Simulation summary

According to optB88-vdW//rev-vdW-DF2, cleavage of fluorine from surface-bound SiCl2F2, with SiCl2F and F both staying adsorbed, on NiSi2(111) terminated by silicon (remark: not checked against measurements) has a reaction energy (each species adsorbed separately) of -0.73 eV.

At the PBE0-D3(BJ) level, gaseous Hf(SMe)4 shows a Hf-S distance (centre to ligand) of 2.400 Å, an intrinsic atomic orbital charge on the central Hf of 0.96 e and a Bader charge on the central Hf of 2.18 e.

According to r²SCAN, self-trapped holes (a peroxide at charge +2) in amorphous In-Ga-Zn oxide (In:Ga:Zn = 1:3:6) (on atoms within a few Å of an O site at the top of the valence band, originally bonded to Zn at 1.95 Å, Zn at 1.96 Å, Zn at 2.04 Å, Zn at 2.06 Å, Fermi level at the conduction band minimum, against the perfect film) (remark: a learned potential made the glass; not checked against measurements, and a related check on crystals missed; one site in one model; the holes would rather be in the valence band) has a formation energy (charge +2) of 3.89 eV.

According to HSE06 at r²SCAN's lattice, the vacancy-nitrogen pair (V(Al)–N(O)) in theta-aluminum(III) oxide (charge +3, at a 3-fold site of O, Cs symmetry, local vibrational mode: the 2nd highest of 2) (remark: its lab check passed, but had no case like this) has a harmonic wavenumber of 1163 cm-1.

As measured, ZrN (Fm-3m) has a = 4.619 Å (cubic). At the r²SCAN level, rock-salt zirconium(III) nitride shows a lattice constant a of 4.5859 Å.

According to binary-encounter-Bethe (BEB) theory on Hartree-Fock orbitals with an ωB97M-V threshold, gaseous pyridine has a peak total electron-impact ionization cross section of 11.7 Å².

At the transition-state theory on rev-vdW-DF2//r²SCAN+rVV10 level, MoCl5 adsorbed on a full inhibitor layer of butyl(dimethylamino)dimethylsilane (bound by SiMe2(nBu)(NMe2) → SiC8H20N* + ½ H2; 2.0 per nm²) on clean W(110) surface (1.48 nm² supercell, gas pressure 10 Pa) (remark: not checked against measurements; its electronic state is in doubt; the inhibitors move aside, over an unknown barrier; with estimated vibrations) shows a log10 of the equilibrium fractional coverage by the intact molecule, ignoring reactions (400 °C) of 0.0.

According to PBE0-D3(BJ) on r²SCAN+rVV10 geometries, the reaction Al-N + H2O → Al-OH + H-N of one molecule with one Al-N bond in amorphous Al3O3N (at one 1.87 Å bond picked for a low transition state, with the attacked Al bonded to 2 O and 2 N, and the leaving N to 4 Al at angles of 82°, 110° and 156° to the bond) (remark: barely checked against measurements; a learned potential made the glass; other bonds change too; probably about 0.2 eV too low, to judge by coupled cluster on molecules; the search is unsure in glasses with a metal) has an activation barrier (from the molecule's lowest state beside the bond) of 0.50 eV.

At the r²SCAN+rVV10 level, a BaTiO3(001) thin-film capacitor (polar tetragonal P4mm phase) with Ru-terminated RuAl(001) electrodes at zero bias (short circuit) (16 cation planes thick, ending in TiO2 below and BaO above, CsCl-type RuAl strained to fit the film, abrupt single-domain model, polarized away from the top interface, planes counted from the interface that the polarization points away from) (remark: not checked against measurements; the electrode is strained by up to 5.9%) shows a mean cation Bader charge in cation plane 1 of 1.45 e, a mean cation Bader charge in cation plane 2 of 2.26 e, a mean cation Bader charge in cation plane 3 of 1.56 e, a mean cation Bader charge in cation plane 4 of 2.28 e, a mean cation Bader charge in cation plane 5 of 1.56 e and a mean cation Bader charge in cation plane 6 of 2.29 e.

At the transition-state theory on ωB97M(2)//PBE0-D3(BJ) level, the gas-phase reaction Hf(OiPr)4 → Hf(OH)(OiPr)3 + propene (remark: not checked against measurements) shows a log10 of the high-pressure rate constant in s⁻¹ (200 °C) of -16.0, a log10 of the high-pressure rate constant in s⁻¹ (300 °C) of -10.8 and a log10 of the high-pressure rate constant in s⁻¹ (400 °C) of -7.0.

According to r²SCAN on r²SCAN+rVV10 geometries, a Pca2_1 ZrO2 (011) slab in vacuum (7 cation layers) (polar axis along c, clean surfaces) (remark: not checked against measurements; it may have no barrier to the lower form; only metastable) has a vacuum level at the polarization's positive face minus that at its negative face of -1.64 eV.

At the HSE06 level, the nitrogen-arsenic pair (N(O)–As(Si)) in quartz (silicon(IV) oxide) [P3221] (lowest-energy structure taken separately for each charge) (remark: the supercell may bias an open shell's anisotropy; not checked against measurements) shows a slope of the formation energy with tensile biaxial strain in the (001) plane (charge +1, Fermi level at the valence band top) of 28 meV/%, a slope of the formation energy with tensile strain under uniaxial stress along [100] (charge +1, Fermi level at the valence band top, minimum over orientations) of 7 meV/% and a slope of the formation energy with tensile strain under uniaxial stress along [100] (charge +1, Fermi level at the valence band top, maximum over orientations) of 26 meV/%.